formula  space group  method  remark  phonon contribution to the basal-plane electrical resistivity at 300 K [μΩ cm]  ρph(300 K) along c [μΩ cm]  λe-ph  mean free path le of conduction electrons at 300 K [nm]
ZrTi2N3  P-6m2  PBEsol  doubtful  27.36  10.16  0.347  8.332